DFT results

non-SCC DFTB (tight binding) gives rock-salt SiC [Fm-3m] (+2% biaxial strain in the (001) plane) a strain energy E$_s$ of 39.71 meV atom⁻¹ and an average in-plane stress (tensile positive) of 26.35 GPa.

HSE06 gives monoclinic niobium vanadium oxide NbV$_3$O$_8$ [Cm] (spin-paired calculation) a computed energy band gap of 0.00 eV.

Tersoff (force field) gives wurtzite GaN [P63mc] (-0.75% biaxial strain in the (0001) plane) a strain energy E$_s$ of 1.698 meV atom⁻¹ and an average in-plane stress (tensile positive) of -3.223 GPa.

r2SCAN predicts that trigonal lithium calcium gallium arsenide LiCaGaAs$_2$ [P3m1] (biaxial ε$_∥$ = -2.4%, (0001) plane) has a strain energy E$_s$ of 9.851 meV atom⁻¹ and an average in-plane stress (tensile positive) of -3.173 GPa.

r2SCAN+rVV10 predicts that triclinic SnGe$_2$SiO$_8$ [P$\bar{1}$] has a computed minimum direct energy gap of 2.550 eV.

PBEsol gives monoclinic CoNi$_3$GeSi$_3$ [Pm] a density of states N(E) averaged over approximately E$_F$ ± 0.2 eV of 0.277 states/eV per atom, an arithmetic mean of the Voigt and Reuss shear moduli of 80.04 GPa and an E$_{VRH}$ of 209.9 GPa.

WC predicts that rock-salt InN [Fm-3m] has a density of states at the Fermi energy of 0.016 states/eV per atom.

PBE+D3(BJ) gives monoclinic calcium magnesium cadmium chloride CaMgCd$_2$Cl$_8$ [P2/m] (+1.12% shear, axes [010] and [100]) (remark: doubtful) a hole conductivity effective mass (directional harmonic mean) of 1.642 mₑ.

LDA gives hexagonal ZnSiN$_2$ [P$\bar{6}$m2] a density of states N(E) averaged over approximately E$_F$ ± 0.2 eV of 0.277 states/eV per atom and an average Fermi velocity of 5.172 10⁵ m/s.

PBEsol predicts that rhombohedral lithium iron germanide LiFe$_6$Ge$_4$ [R$\bar{3}$m] (biaxial ε$_∥$ = -0.75%, (0001) plane) has a largest local spin magnetic moment μ$_{spin}$ of 1.594 μB, a strain energy E$_s$ of 1.747 meV atom⁻¹ and an average in-plane stress (tensile positive) of -3.006 GPa.

GW (G₀W₀@PBE) predicts that trigonal SiH [P$\bar{3}$m1] (biaxial ε$_∥$ = -3%, (0001) plane) has a computed minimum direct energy gap of 3.477 eV.

MACE-MPA-0+D3(BJ) (machine-learned potential) predicts that tetragonal Zn$_4$GeSiO$_8$ [I$\bar{4}$] ([110] axis strained by +2%, remaining dimensions unchanged) has a strain energy E$_s$ of 2.634 meV atom⁻¹ and a stress along the uniaxial loading direction (positive for tension) of 3.541 GPa.

PBE+D3(BJ) predicts that trigonal Sn$_4$S$_5$Se$_3$ [P3m1] has an average electron effective mass of 0.35 mₑ.

PBE predicts that rhombohedral silver indium telluride AgInTe$_2$ [R3m] (biaxial ε$_∥$ = -1.6%, (11$\bar{2}$0) plane) has a density of states N(E) averaged over approximately E$_F$ ± 0.2 eV of 0.451 states/eV per atom and an average Fermi velocity of 6.220 10⁵ m/s.

PET-MAD-S 1.6 (machine-learned potential) predicts that PbSn [I-4m2] has an atomic volume of 30.3 Å3/atom.

PBE predicts that GeSi2O6 [C2] (+2% biaxial strain in the (001) plane) has an average electron effective mass of 0.57 mₑ.